First-principles data

* the reaction HCO* → CO* + H* on Ni-terminated δ-Ni2Si(100) (axes b < a < c): RPBE//rev-vdW-DF2 activation barrier from the adsorbed reactant 0.70 eV
* AlN(10-10) fully covered with Al–NH2 and N–H groups (one adsorbate per top-layer Al or N), band of the N-H stretch of weakly hydrogen-bonded NH bonded to Al and Si (one mode per cell) at the reacting site after the step N-H* + SiMe3(NMe2) → N-SiMe3* + HNMe2, computational cell 0.9 nm² in area: DFT (PBEsol) (remark: the product may have lower forms) mean length of the stretching bonds 1.037 Å
* germanium-doped tetragonal-phase Hf0.5Zr0.5O2 (P42/nmc), doping level 9.38% of cation sites, no applied stress, one SQS realization with cell contents Zr15Hf14Ge3O64: DFT (PBEsol) (remark: not checked against measurements) mean optical permittivity 5.29
* clean CoSi2(111) surface with Si–Co–Si trilayer termination, surface Co atom (bonded to H and 7 Si; 0.6 Å below the adsorbate-free surface's top heavy atom) beside reacted SiH(NMe2)3 (split into C6H18N3Si (on Co and Si) and H (on Co)), areal coverage of 0.91 per square nanometer: PBEsol ΔSCF on r²SCAN+rVV10 geometries (remark: its lab check passed, but had no case like this; its calibration, in a metal, may not carry over; other products may be lower) core-level Co 2p3/2 binding energy (from the Fermi level, calibrated to one measured line) 778.59 eV
* amorphous 4:1:1 indium-gallium-zinc oxide, O atom (bonded to 2 In and 2 Ga at 1.87 to 2.22 Å), no defects, quench #4: HSE06 on r²SCAN geometries (remark: such values missed their lab check; a learned potential made the glass) quadrupole coupling C_Q of ¹⁷O 3.23 MHz
* 3C-SiC (F-43m) containing 1.8×10²¹ cm⁻³ of substitutional Ga_C (3.7% of the C sublattice), non-SOC calculation, ordered array of neutral impurities, host at its undoped r2SCAN lattice constants: TASK on r²SCAN geometries (remark: not checked against measurements; the valence band edge is ill-defined) theoretical mean energy of the second-lowest majority-spin impurity band in the gap (above the valence band edge) 1.13 eV, theoretical bottom of the second-lowest majority-spin impurity band in the gap (above the valence band edge) 0.74 eV, theoretical top of the second-lowest majority-spin impurity band in the gap (above the valence band edge) 1.52 eV, filling of the second-lowest majority-spin impurity band in the gap 97 %, share on Ga of the second-lowest majority-spin impurity band in the gap 31 %, share on Ga's neighbors of the second-lowest majority-spin impurity band in the gap 24 %
* Ru(Me-amd)(CO)2 adsorbed on Ru(10-15), Me-amd: N,N'-dimethylacetamidinate: rev-vdW-DF2 shortest bond from adsorbate Ru to surface Ru 2.55 Å, shortest bond from adsorbate N to surface Ru 2.09 Å, shortest bond from adsorbate C to surface Ru 2.03 Å, longest C-N bond length within the adsorbate 1.49 Å, C-C bond length within the adsorbate 1.50 Å, Ru-N bond length within the adsorbate 2.23 Å
* bare Si(100), with buckled dimers (p(2×2)), surface Si atom (bonded to 3 Si, and to Cl of the adsorbate; 0.4 Å below the adsorbate-free surface's top heavy atom; one of 2 alike) beside intact adsorbed AlMeCl2, coverage 0.85 per nm²: r²SCAN on r²SCAN+rVV10 geometries (remark: at best metastable, as a reacted form is lower) Bader charge of Si (ground state) 0.12 e, Bader charge of Si (with the core hole, counting its charge) -0.73 e
* aqueous-phase scission of the gallium–oxygen bond in Ga(OH)F(H2O)-OGa(OH)2(H2O) (a molecular model for Ga2O3) by the OH⁻ ion, microsolvated by 3 additional H2O, c(etchant) = 1 mol/L, bond hydrolysis: PBE0-D3(BJ)/SMD//B3LYP-D4 (remark: this method missed its lab check; the change with temperature is unreliable; the metal has fewer neighbors than in many solids, so may react far more easily than its film; the metal may hold too few waters; ωB97M-V's barriers on metals are below measured ones; forms with a further bridge, which can be much lower, were left out) log10 of the Eyring rate per bond in s⁻¹ (80 °C, 1 mol/L of etchant) 9.0
* isolated system of one neutral scandium atom and one neutral platinum atom, state: lowest found, energy reference: free atoms: scalar-relativistic ωB97M-V (remark: not checked against measurements) interaction energy (0.3 Å apart) 9250.7 eV, interaction energy (0.35 Å apart) 6199.9 eV, interaction energy (0.4 Å apart) 4257.1 eV, interaction energy (0.45 Å apart) 2994.6 eV, interaction energy (0.5 Å apart) 2163.2 eV, interaction energy (0.6 Å apart) 1202.3 eV
* cyclo[CCH2CH2CHCHCH2CHCH]* + * → cyclo[CCCH2CH2CHCHCH2CH]* + H* over Rh(211): r²SCAN+rVV10//rev-vdW-DF2 (remark: not checked against measurements; the slab's lower magnetic state isn't used) reaction energy (each species adsorbed separately) -0.33 eV
* (10-14) facet of MgCl2, ligand transfer Cl* + Hhfac → hfac* + HCl, which hands hfac to a top Mg atom (originally bonded to 5 Cl), periodic surface cell, 1.56 nm² in area: r²SCAN+rVV10 length of the new O-Mg bond in the product 2.24 Å
* the aqueous cleavage of the Ge-S bond of Ge(OH)3-SGeH3 (a cluster model of sulfur-passivated germanium) by OH⁻, 3 further explicit waters, etchant at 1 mol/L, associative path: B3LYP-D4/C-PCM (remark: this method missed its lab check) Gibbs energy rise at 25 °C (between the two points that set ωB97M-V's barrier) 48.0 kJ/mol
* alpha-alumina, interstitial aluminum, q = -2, S = 1/2, approximately C3 symmetry: DD-PBE0 on HSE06 geometries (remark: the state is in doubt) net spin on all the Al atoms 0.67 electrons, net spin on all the O atoms 0.33 electrons
* Hf(OMe)4 adsorbed on amorphous SiO2 with 2.1 OSiMe3 and 2.1 OH per nm², adsorbed as the whole molecule, 0.69 per square nanometre: RPBE-D3//r²SCAN+rVV10 (remark: not checked against measurements; one small patch, and a learned potential made the glass; counts from the monomer, though the vapour can be largely dimers; the surface is metastable, as it has a lower form; at best metastable, as a reacted form is lower in r2SCAN+rVV10) adsorption energy (negative if bound) -1.01 eV
* amorphous In-Zn-O with In:Zn = 1:1, O atom (bonded to 3 Zn; 3.62 Å from the defect) at an O vacancy holding one H (charge +1; as H on metal; the missing O was bonded to 2 In and 1 Zn; nearest metals Zn at 1.9 Å, In at 1.9 Å, In at 2.1 Å, Zn at 3.4 Å and Zn at 3.5 Å): r2SCAN meta-GGA (remark: such values missed their lab check; a learned potential made the glass) quadrupole coupling C_Q of ¹⁷O 4.34 MHz, field-gradient asymmetry η 0.58